Simulation summary

compound & symmetry & system & functional & remark & result \\
\hline
CrIrNi & P2_1/m, #11 & (010) surface plane, 8.3 Å film & TM & doubtful: it includes the strain energy of another functional's geometry & surface energy 3.01 J/m² \\
Sr2CaCu3O6 & C2/m, #12 & - & HSE12s+SOC & - & volume 12.6 Å³ per atom \\
V3W5 & P4/mmm, #123 & (110) surface plane, 8.7 Å film & HISS & - & calculated band gap 0.00 eV \\
Pb4SnSe4Te & R-3m, #166 & (11-20) surface plane, 8.7 Å film & PBEsol & - & ionization energy 4.62 eV \\